Task: estimate the r²SCAN result for a free-standing 1.09 nm thick (110) film of Ir (#225) (slab of 8 atomic layers, ordered H adlayer (9.5 atoms/nm²) on the top surface).
Answer: z(H) − z(highest film atom) 1.15 Å and closest contact distance from adsorbed hydrogen to any iridium atom 1.79 Å